First-principles data

Crystal & Space group & Functional & Remark & Calculated band-gap energy [eV] & measured \\
\hline
tetragonal magnesium bromide & P4$_2$/mnm, tetragonal & HSE06 & - & 4.41 & MgBr2 (P-3m1): band gap = 8.2 eV \\
cubic Ru$_2$YSb & Fm$\bar{3}$m, cubic & r2SCAN & - & 0.00 & - \\
orthorhombic In$_4$S$_3$ & Cmc2$_1$, orthorhombic & r2SCANh & - & 1.16 & - \\
KSiAsTe & Pca21 & HSE06 & - & 2.11 & - \\
trigonal Sn$_2$GeTe$_3$ & P3m1, trigonal & HSE06 & - & 0.53 & - \\
triclinic V$_2$CuLi$_6$O$_6$F$_3$ & P$\bar{1}$, triclinic & r2SCAN+U & - & 0.64 & - \\
rhombohedral Na$_9$Be$_3$B$_{11}$O$_{24}$ & R3, rhombohedral & HSE06 & - & 4.85 & - \\
PrBiHf2O7 & Ima2 & HSE06 & 4f levels left out & 4.65 & - \\